DFT results

G0W0 with the Bethe-Salpeter equation (from r²SCAN) run on VO2Cl (space group #62) finished: energy of the lowest-lying direct excitonic state at the G₀W₀+BSE level = 2.30 eV, lowest singlet exciton binding energy based on G0W0 quasiparticle energies = 1.73 eV
r2SCAN meta-GGA run on Cs2AlTi2BO8 (1 1 0) surface (space group #122) finished: surface energy per unit area = 0.74 J/m2
r²SCAN+U run on LiCuO2 (space group #14) finished: mass density = 4.76 g cm⁻³, energy relative to competing phases = -33 meV atom⁻¹
strained cells' stresses (r²SCAN) run on BaThP2 (space group R-3m), temperature: 600, bands: hse06, carriers: electrons, doping: 19 finished: longitudinal elastic modulus (AMSET input) = 121 GPa
Boltzmann equation in r²SCAN run on Na2Li2B2O5 (space group #63) finished: r2SCAN BTE coherent share of κ_lat at 300 K = 22.00 %, κ_ph anisotropy ratio (max/min, 300 K, r2SCAN-BTE) = 1.92, lattice thermal conductivity along the least conductive direction at 300 K (BTE, r2SCAN) = 2.18 W m⁻¹ K⁻¹, average phonon linewidth-to-frequency ratio at 300 K from the Boltzmann transport equation with r2SCAN = 5.20 %, mean phonon thermal conductivity at 300 K calculated with the r2SCAN functional = 2.85 W m⁻¹ K⁻¹
r²SCAN, for the best-conducting or the mean polarisation run on Y5As3 (space group #193) (remark: above a zero of ε1 at 1.21 eV that is too damped to count) finished: ħω_p of the lowest plasmon (most conductive polarisation or polarisation average) = 15.46 eV
r2SCAN meta-GGA run on CaH2 (3 1 0) surface (space group #136) finished: surface energy per unit area = 0.49 J/m2
r²SCAN+rVV10 run on Na2CdBr4 (space group Cmmm) finished: highest Γ-point phonon frequency without LO–TO splitting = 200 1/cm, frequency of the most intense Raman mode in the 120–400 cm⁻¹ range = 134 1/cm, Raman scattering efficiency of the strongest peak in the 120–400 cm⁻¹ range = 196.3 10⁻⁹ per cm and steradian, fraction of the full spectrum's integrated Raman intensity due to the strongest line from 120 to 400 cm⁻¹ = 69 %, total Raman scattering efficiency in the 120–400 cm⁻¹ range (excluding LO modes) = 243.6 10⁻⁹ per cm and steradian
phonons alone in r²SCAN, at 300 K run on ScTi4N5 (space group #139) finished: electron MFP at 300 K from r²SCAN = 3.6 nm
r2SCAN meta-GGA run on Ti3W2O12 (space group Pbcn) finished: magnetic moment per atom = 0.00 Bohr magnetons per atom
r²SCAN+U run on Ba2Mn2TiSi2O9(PO4) (space group #2) finished: cell volume per atom = 13.3 A^3/atom
r2SCAN meta-GGA run on chalcopyrite BeSiN2, temperature: 300, grain: 20 finished: lattice thermal conductivity along [001] at 300 K obtained by solving the BTE with r2SCAN force constants = 204.64 W m⁻¹ K⁻¹
r²SCAN+rVV10 run on LaZnSbO (space group P4/nmm), (102) surface finished: ionization potential (IP) = 3.50 eV
r2SCAN meta-GGA run on Rb2Sn2O3 (space group #62) finished: heat of formation = -1.56 eV/atom
isotropic Eliashberg theory in PBEsol run on Th2CN (space group #166) finished: superconducting critical temperature T_c from the isotropic Eliashberg equations = 2.0 K
r2SCAN meta-GGA run on HfTi2 (space group #191) finished: largest local moment = 0.71 μ_B, magnetisation μ_0M = 0.00 T, spin polarization ratio at the Fermi energy (absolute value) = 0.00 %, energetic preference for ferromagnetism over the lowest-lying alternative ordering = -15 meV per magnetic atom